GGA-PBEsol run on cubic perovskite URbO₃, substitutional sodium on the rubidium site, sublattice concentration 1/8 finished: substitution energy = 0.52 eV